Computed values

Compound  System  Theory  Remark  C_Q(¹⁷O) [MHz]
amorphous In-Ga-Zn oxide (In:Ga:Zn = 1:4:1)  O atom (bonded to 2 In and 1 Ga; 3.84 Å from the defect) at interstitial H (charge -1; as a hydroxyl; nearest metals Ga at 2.4 Å, Ga at 2.4 Å, Ga at 2.5 Å, In at 2.7 Å and In at 2.9 Å)  LAK on r2SCAN geometries  such values missed their lab check; a learned potential made the glass; metals trap two of the electrons, and in HSE06 such forms are almost never as stable as charge +1; includes a lasting rearrangement of the glass  4.09